Calculated properties

Crystal, Space group, Theory, g(EF) [per eV per atom]
Ni3 Rh1 Si4 Y2, P-4m2, r²SCAN, 0.45
Sc4 Sn1 Zn3, R-3m, r²SCAN, 0.67
Ag2 La1 Zn9, R-3m, r²SCAN, 0.23
Bi1 Mg14 Si1, Amm2, r²SCAN, 0.35
Nb3 V2 W2, C2/m, r²SCAN, 1.10
Ca5 Mg3, P4/mmm, r²SCAN, 0.90
Y4SiAsS2, P2/m, r²SCAN, 0.21
Mg2 Ni15 Y2, R-3m, r²SCAN, 0.83
SrMgPt2Ga4, Amm2, r²SCAN, 0.31
Mo3 Nb2 W2, C2/m, r²SCAN, 0.46
Co1 Mn2, Pnma, r²SCAN, 0.70
Cu5Au6In, P2/m, r²SCAN, 0.29
Co1 Sn4, P4/mmm, r²SCAN, 0.40
Ca2Pt6B, Fm-3m, r²SCAN, 0.45
Mg1 S1 Sc2, R-3m, r²SCAN, 0.70
Br12 N1 Y7, R-3, r2SCAN+rVV10, 0.33